Compound  Symmetry  Theory  ΔEf [eV/atom]
CsHgNpTe₃  Cmcm, orthorhombic  r2SCAN+rVV10  -1.06
Fe₅Co₆Ge  Immm, orthorhombic  r²SCAN  -0.21